DFT results

Co₂CuRu₃ (P3m1)
functional: LDA
remark: doubtful: it includes the strain energy of another functional's geometry
E_form: 0.15 eV atom⁻¹

CdPdPtSc (I4̄m2)
functional: r2SCAN
crystallographic density D_x: 11.10 g cm⁻³
mean nearest-neighbour distance: 2.843 Å
cell parameter a: 4.286 Å
c-axis length: 7.471 Å
avg. distance from Cd to its 12 NNs: 2.905 Å

ordered HfNbCSe₀.₅S₀.₅ (P6̄m2), superlattice with 1/1 periodicity
functional: RPA@r2SCAN
E_form: -1.14 eV atom⁻¹

Br₃I₃Rb₂Zr (R3̄m), superlattice with 2/2 periodicity
functional: HSE06
remark: doubtful
hole effective mass (harmonic mean over directions): 0.950 mₑ

ordered Li₀.₅Na₀.₅Ta₀.₅Nb₀.₅Se₃ (Amm2), superlattice with 2/2 periodicity
functional: r2SCAN
effective mass of electrons: 0.93 mₑ

tin selenide (P2₁/m)
functional: rev-vdW-DF2
remark: doubtful: the gap is so narrow that the bands may be inverted
hole effective mass (harmonic mean over directions): 0.080 mₑ
experiment: SnSe (orthorhombic, Pnma): hole mass 0.15 m_e (density-of-states)

FePtNi2 (I-4m2)
functional: r2SCAN
net magnetic moment μ: 1.24 μB per atom

B₂CNiPtY (Cmme), superlattice with 1/1 periodicity
functional: HISS+SOC
density of states within about 0.4 eV of the Fermi energy: 0.285 states/eV per atom